reaction Rh(EtCp)(cod)(g) + 81/2 O3(g) → Rh(s) + 15 CO2(g) + 81/2 O2(g) + 21/2 H2O(g), cod: 1,5-cyclooctadiene; ωB97M(2) with measured sublimation enthalpies (remark: the same calculation in ωB97M-V missed its lab check); ΔH_rxn(298 K): -162.15 eV
balanced reaction Mo(C₆H₆)₂(g) + 6 CH₃CH₂OH(g) ⟶ Mo(s) + 6 C₂H₄(g) + 6 CH₃CHO(g); ωB97M(2) with measured sublimation enthalpies (remark: the same calculation in ωB97M-V missed its lab check); ΔH_rxn(298 K): 4.75 eV
reaction Ru(cymene)(chd)(g) + 2 CH3CH(CH3)OH(g) → Ru(s) + C6H6(g) + 2 CH3C(CH3)O(g) + 5 C2H4(g), chd: 1,3-cyclohexadiene, cymene: p-cymene; CCSD(T) with measured sublimation enthalpies; ΔH_rxn(298 K): 3.53 eV